| formula | space group | case | method | remark | result |
|---|---|---|---|---|---|
| InMgCsAs2 | C2/m | - | r²SCAN | - | shortest distance between two atoms 2.633 Å |
| AuPd9Mg4P4 | Cm | close pair | r²SCAN | doubtful | interaction energy of the pair (negative for attraction) 0.763 eV |
| In6TeS2Se3 | P3m1 | substitutional P impurity at the S site (site 1 of 2), 25% P | DD-RSH-CAM | doubtful | calculated gap between filled and empty levels 0.000 eV; net spin moment of the cell 0.125 μB; largest spin moment on one atom 0.095 μB |
| Rh3Pt12Cu | P4/mmm | Fe substituting for Pt (site 3 of 5), 4.17% Fe | PBEsol | - | density of states within about 0.4 eV of the Fermi level 1.325 states/eV per atom; spin polarisation near the Fermi level -1.05 %; net spin moment of the cell 5.735 μB; largest spin moment on one atom 3.237 μB |